Calculated properties

| Compound | System | Functional | Remark | Polar displacement of the metals along the metal-oxygen chain axis at s = 0.08 Å [Å] | Polar displacement of the metals along the metal-oxygen chain axis at s = 0.18 Å [Å] | Polar displacement of the metals along the metal-oxygen chain axis at s = 0.27 Å [Å] | Polar displacement of the metals along the metal-oxygen chain axis at s = 0.41 Å [Å] | Polar displacement of the metals along the metal-oxygen chain axis at s = 0.51 Å [Å] |
|---|---|---|---|---|---|---|---|---|
| an NbOI2-type monolayer of NbOCl2 | at +4% strain along the metal-oxygen chain axis with the other axis held, uniform polarization reversal at fixed lattice, s is the path length over all atoms | r2SCAN+rVV10 | not checked against measurements | 0.23 | 0.18 | 0.12 | 0.02 | 0.00 |